{"formula": "delta-Al3Ni2", "sg": "P-3m1", "case": "+1.6% uniaxial strain along [0001]", "xc": "DFT (PBE)", "volume [Å³/atom]": 14}
{"formula": "HgZn3S4", "sg": "Pm", "case": "+2% biaxial strain in the (010) plane", "xc": "DFT (r2SCAN)", "volume [Å³/atom]": 22}